Calculated properties

Compound  Symmetry  Case  Method  Remark  Result
bond scission of adsorbed Si<sub>3</sub>H<sub>8</sub> that gives SiH<sub>3</sub>SiH<sub>2</sub>* and SiH<sub>3</sub>* on the Si-terminated (111) surface of CoSi<sub>2</sub>  -  -  harmonic transition-state theory on rev-vdW-DF2  this method missed its lab check on barriers  log10 of the reactive uptake coefficient per gas-surface collision at T = 300 °C -6.9
Cu<sub>2</sub>O(100) with 5.6×10¹⁴ cm⁻² bridging OH (copper native oxide model)  -  reaction Ta(NMe2)5 → Ta(NMe2)4* + NMe2* (with further changes of bonds; Ta(NMe2)5 = pentakis(dimethylamido)tantalum), surface cell area 1.43 nm²  rev-vdW-DF2//r2SCAN+rVV10  not checked against measurements; other bonds change too  reaction energy before product desorption, relative to the separated reactants, with the surface annealed -1.64 eV
reaction Hf(NH<sub>2</sub>)(g) → Hf(g) + NH<sub>2</sub>(g)  -  -  r2SCAN-D4//ωB97X-D3(BJ)  not checked against measurements; an atom's spin-orbit lowering may be too small  BDE at 0 K 4.35 eV
Nb + Au system (two neutral atoms in free space)  -  lowest state identified, atoms colliding head-on, vs. initial relative kinetic energy  scalar-relativistic r2SCAN  not checked against measurements  minimum approach distance at an energy of 1 eV 1.935 Å; minimum approach distance at an energy of 3 eV 1.851 Å; minimum approach distance at an energy of 10 eV 1.679 Å; minimum approach distance at an energy of 30 eV 1.463 Å; minimum approach distance at an energy of 100 eV 1.200 Å; minimum approach distance at an energy of 300 eV 0.966 Å
Cu interstitial in a-GeSe<sub>2</sub>  -  charge -1 e, most stable site in each amorphous cell, cell-averaged  r2SCAN  this method missed its lab check; a learned potential made the glass; the guest binds to a flaw of the glass in some cells  nearest-neighbour distance from Cu 2.31 Å
a-Ta<sub>2</sub>O<sub>5</sub> slab with 4.7 surface OH per nm²  -  reaction C5H7O2* + H2O → Hacac + OH* at a full inhibitor layer of acetylacetone (enol) (bound by Hacac + OH* → C5H7O2* + H2O; 3.1 per nm²), surface cell area 1.27 nm², p = 10 Pa  transition-state theory on r2SCAN+rVV10  this method missed its lab check on layers' densities and losses; one patch of a glass that a learned potential made; the loss may only thin the layer; the slab has a lower form; the top comes before the co-reactant splits; with estimated vibrations  base-10 logarithm of the per-site net rate in s⁻¹ at 150 °C, assuming no competing reactions -3.9; base-10 logarithm of the per-site net rate in s⁻¹ at 250 °C, assuming no competing reactions -1.7; base-10 logarithm of the per-site net rate in s⁻¹ at 350 °C, assuming no competing reactions -0.2; base-10 logarithm of the per-site net rate in s⁻¹ at 450 °C, assuming no competing reactions 0.7
α-quartz SiO<sub>2</sub>  -  C-Sn pair (CO–SnSi), charge +1, spin 1/2, about C1 symmetry, nucleus: C with 2 O at 1.36 to 1.42 Å and 1 Si at 1.97 Å, part of the defect and with the most spin  DD-PBE0 on HSE06 geometries  this charge is never the stable one  ¹³C Fermi contact term a 223 MHz; dipolar ¹³C hyperfine coupling constant T (A∥ = a<sub>iso</sub> + 2T) 79.5 MHz; local spin population from Voronoi analysis 0.746 electrons
amorphous In-Ga-Zn oxide (In:Ga:Zn = 2:3:1)  -  H atom (neighbours Ga at 1.61 Å (which has 3 O), In at 2.08 Å (5 O); nearest O at 2.65 and 2.67 Å) at an O vacancy holding one H (charge 0; as H on metal; the missing O was bonded to 2 In, 1 Ga and 1 Zn; nearest metals In at 1.9 Å, In at 2.0 Å, In at 2.6 Å, In at 2.8 Å and Ga at 3.4 Å)  r2SCAN  a learned potential made the glass; this form is never the stable one in HSE06  spin-up minus spin-down s-electron count in the atomic PAW sphere 0.003 electrons
monoclinic InGaZnO<sub>4</sub>  P2/m  P substituting for O (PO), Ga and Zn ordered in rows, charge 0, spin 1/2, on the O site with 2 Ga and 2 Zn at a mean 2.03 Å, about Cs symmetry, nucleus: P with 2 Ga at 2.21 Å and 2 Zn at 2.22 to 2.42 Å, part of the defect and with the most spin  HSE06  this charge is never the stable one  local spin population from Voronoi analysis 0.582 electrons; site-projected net spin of s character (PAW sphere) 0.016 electrons; l = 1 component of the spin population in the atom's PAW sphere 0.356 electrons
bulk diffusion of Ge in fcc Cu  -  -  PBEsol  the same calculation in r2SCAN missed its lab check  vacancy-mediated migration barrier of substitutional Ge on Cu sites, as an Ge–vacancy pair 0.82 eV
reaction TiBr4* + SiH3* → TiBr3* + SiH3Br* on Si-terminated C49-TiSi2(021) (axes a < c < b)  -  -  rev-vdW-DF2  the barrier may be too low, as DFT didn't follow the whole path; DFT didn't follow the whole path  Ti-Br bond length in the transition state (breaking bond) 4.71 Å; Br···Si distance in the TS geometry (bond making) 2.51 Å; imaginary frequency of the transition state (magnitude, rigid slab) 32 cm⁻¹; net atomic Bader charges summed over the adsorbate in the transition state -0.58 e; change in forward activation energy on including zero-point energy -0.06 eV
WOCl2 adsorbed on Si-terminated tetragonal WSi2(112)  -  -  detailed balance with unit sticking on RPBE//rev-vdW-DF2  the same calculation in rev-vdW-DF2 missed its lab check on binding energies; may be bound too weakly, as this method favours another spin; some starts fell apart, so it may be short-lived  log10 of the rate constant for desorption in s⁻¹ at 200 °C -8.1; log10 of the rate constant for desorption in s⁻¹ at 300 °C -3.4; log10 of the rate constant for desorption in s⁻¹ at 400 °C -0.2
Co + Sn system (two neutral atoms in free space)  -  lowest state identified, atoms colliding head-on, vs. initial relative kinetic energy  scalar-relativistic PBE0  not checked against measurements  minimum approach distance at an energy of 1000 eV 0.616 Å; minimum approach distance at an energy of 3000 eV 0.4434 Å
amorphous In-Ga-Zn-O (In:Ga:Zn = 1:3:6)  -  O atom (bonded to 1 Ga and 2 Zn; 2.18 Å from the defect) at interstitial H (charge -1; as a hydroxyl; nearest metals Zn at 2.4 Å, Zn at 2.4 Å, In at 2.6 Å, Zn at 2.7 Å and Zn at 2.7 Å)  HSE06 on r2SCAN geometries  such values missed their lab check; a learned potential made the glass; metals trap two of the electrons, and in HSE06 such forms are almost never as stable as charge +1  nuclear quadrupole coupling constant C_Q of ¹⁷O 4.15 MHz
an O vacancy in a stack of amorphous HfO2 between TiN(111) electrodes with 5.2 more O per nm²  -  1.6 Å from the electrode's outer plane at interface 2, at a site bonded to 3 Hf + 3 Ti, 8.6×10¹³ per cm²  PBEsol  one site in one model; not checked against measurements  E<sub>form</sub> (E<sub>F</sub> = electrode Fermi level, μ referenced to molecular O<sub>2</sub>) 5.00 eV; oxygen scavenging energy of this site, with the O ending as an interstitial in the electrode interior (negative = favorable) 6.10 eV; ΔE<sub>scav</sub> for O from this site into a N vacancy already present in the electrode (< 0 favourable) 0.47 eV
o-HfO<sub>2</sub>  Pca2<sub>1</sub>  O-O pair (O<sub>i</sub>–O<sub>i</sub>), lowest-energy structure taken separately for each charge  DD-r2SCAN  not checked against measurements  Ω<sub>rel</sub> at q = 0 12.3 Å³; slope of the defect formation energy versus biaxial strain in the (001) plane (tensile positive) for charge state 0 -120 meV/%; strain derivative of the defect formation energy under uniaxial tension along [100], charge state 0 -66 meV/%
gas-phase dissociative electron attachment e⁻ + SiMe3(acac) → SiMe3⁻ + acac  -  acac: acetylacetonato  B2GP-PLYP-D3(BJ)//ωB97X-D3(BJ)  not checked against measurements  minimum energy thermochemically required for the reaction at 0 K 3.51 eV
clean (110) surface of RuAl  -  Hf atom (bonded to 4 Cl, and to Al of the surface) of intact adsorbed HfCl4, coverage = 1.00/nm2  r2SCAN on r2SCAN+rVV10 geometries  at best metastable, as a reacted form is lower  net Bader charge of the hafnium atom in the ground state 1.76 e; final-state Bader charge of Hf, including the core-hole charge 1.24 e; adsorbate Bader electron gain in the core-hole state (overstates charge transfer) 1.33
gaseous BI  -  name: boron monoiodide  r2SCAN-D4//ωB97X-D3(BJ)  -  adiabatic ionisation energy 8.90 eV
tetragonal P42/nmc Hf<sub>0.5</sub>Zr<sub>0.5</sub>O<sub>2</sub> with Y and Ta substituting 3.12% and 3.12% of the cations, respectively  -  fully relaxed Hf<sub>15</sub>Zr<sub>15</sub>YTaO<sub>64</sub> supercell, one special quasi-random structure  LDA  not checked against measurements  calculated bandgap energy (counting any defect levels) 3.87 eV
gas-phase reaction cyclo[C(CH2CH3)CH2CH2CH2CH] → cyclo[C(CH2CH3)CHCH2CHCH] + H2  -  -  RPBE//PBE0-D3(BJ)  not checked against measurements  Δ<sub>r</sub>H(298 K) 80.3 kJ/mol
Ta(110) at a terrace loading of 3.3 Cl/nm²  -  etch step *TaCl3 + *Cl → TaCl4(g) (the Ta is an adatom, and takes Cl from the terrace), 1.23 nm² supercell  rev-vdW-DF2//r2SCAN+rVV10  not checked against measurements; the open-shell product is less sure  E<sub>rxn</sub> to the isolated products 4.90 eV; desorption energy of the gas-phase product from its most stable adsorbed configuration found 4.55 eV
O interstitial at the asymmetric 77° (9 -5 -4 -3)/(-3 8 -5 -7) grain boundary in hcp Ru  -  site 98 of 116, sorted from most to least stable with an ML potential, 1.09 solute atoms nm⁻²  LAK + Landauer transport  the same calculation in r2SCAN missed its lab check on pure metals' clean boundaries; may depend on the cell's size  increase in resistance-area product over the clean boundary 0.117 fΩ m²; ASR (area-specific resistance) 0.829 fΩ m²; average reflection probability R for electrons incident from the (9 -5 -4 -3) grain 55.2 %; average reflection probability R for electrons incident from the (-3 8 -5 -7) grain 58.6 %; Landauer conductance per unit area 0.6866 ×10¹⁵ S/m²
the aqueous cleavage of the Si-O bond of SiF3-OB(OH)3⁻ (a cluster model of borosilicate glass) by H3PO4  -  3 further explicit waters, etchant at 1 mol/L, associative path  r2SCAN-D4/SMD//B3LYP-D4  this method missed its lab check  complexation free energy at 25 °C (reactant complex minus separated reactants) -14.3 kJ/mol; activation free energy from the separated reactants to the first transition state (Si–O bond formation) at 25 °C 5.2 kJ/mol; Gibbs energy change from the separated reactants to the first intermediate (adduct) at 25 °C -6.6 kJ/mol; G<sub>rel</sub> of the 2nd TS (H transfer, 25 °C, reference: reactants at infinite separation) 10.2 kJ/mol; G(INT2, adduct) − G(separated reactants) at 25 °C 2.6 kJ/mol; ΔG(TS3, Si–O formation) vs. separated reactants at 25 °C 11.4 kJ/mol
substitutional N on the O site in amorphous Ga-Zn-O (Ga:Zn = 5:1)  -  O site, d(Ga–O) = 1.83, 1.84, 1.92 Å in the defect-free cell  r2SCAN  a learned potential made the glass; not checked against measurements, and a related check on crystals missed; a single hole may be bound too weakly; one site in one model  E<sub>CBM</sub> - E(+1/0) 1.84 eV; E<sub>CBM</sub> - E(0/-1) 1.61 eV; E(+1/0) - E<sub>VBM</sub> 0.31 eV; E(0/-1) - E<sub>VBM</sub> 0.54 eV
monoclinic (P21/c) HfO2 with Al on 6.25% of the cation sites, compensating vacancies on 1.56% of the O sites and uncompensated vacancies on 1.56% of the O sites  -  stress-free, one quasi-random Hf30Al2O62 cell  r2SCAN+rVV10  not checked against measurements  smallest of the three pseudocubic lattice parameters 5.090 Å; intermediate pseudocubic lattice parameter 5.134 Å; longest pseudocubic axis 5.264 Å
a 6-atom Ag cluster on Si(100)-(2×1), with one H on each dimer atom  -  unreacted with the surface  HSE06+D3(BJ)//r2SCAN+rVV10  the same calculation in r2SCAN+rVV10 missed its lab check; rests on an intact structure that is metastable against reacting with the surface; the flat form isn't level  energy of the heaped or upright form less the flat-lying form -0.16 eV
180° DW on (21-30) in wurtzite-type AgI  -  IDB* inversion domain boundary, kinks every 2½ unit cells, wall step by motion of these kinks, biaxial strain of +3% normal to the c axis  HSE06 on r2SCAN+rVV10 geometries  not checked against measurements; small changes of the gap are unreliable  calculated bandgap energy (of a single domain, on the supercell's k-mesh) 2.56 eV; calculated bandgap energy (with the walls, on the supercell's k-mesh) 2.51 eV; valence-band edge shift with respect to the single domain -0.01 eV; conduction band minimum relative to that of a single domain -0.06 eV
Rh_6 on single-layer MoTe<sub>2</sub>  -  no reaction with the surface  r2SCAN+rVV10  this method missed its lab check; rests on an intact structure that is metastable against reacting with the surface; the flat form isn't level  energy of the heaped or upright form less the flat-lying form -0.87 eV
PF3 adsorbed on Co/Si-terminated CoSi(100)  -  -  detailed balance with unit sticking on optB88-vdW//rev-vdW-DF2  the same calculation in rev-vdW-DF2 missed its lab check on binding energies  log10 of the rate constant for desorption in s⁻¹ at 200 °C -2.1; log10 of the rate constant for desorption in s⁻¹ at 300 °C 1.1; log10 of the rate constant for desorption in s⁻¹ at 400 °C 3.3
atomic H adsorbed on Ni/Si-terminated NiSi(111) precovered with 2.6 H per nm²  -  1.54 nm² cell  optB88-vdW//rev-vdW-DF2  the same calculation in rev-vdW-DF2 missed its lab check on clean surfaces; the layer rearranges into a higher form than its reference, and a lower one may exist; the clean surface's cell may differ in width  ΔΔE_ads vs. clean surface (positive = weaker binding) 0.39 eV
gas-phase reaction SiH3(vinyl) → SiH3 + vinyl  -  -  a collision-limit estimate on ωB97M-V//PBE0-D3(BJ)  not checked against measurements  log₁₀ of the upper-bound high-pressure-limit rate coefficient in s⁻¹ at 200 °C -26.2; log₁₀ of the upper-bound high-pressure-limit rate coefficient in s⁻¹ at 300 °C -18.4; log₁₀ of the upper-bound high-pressure-limit rate coefficient in s⁻¹ at 400 °C -12.9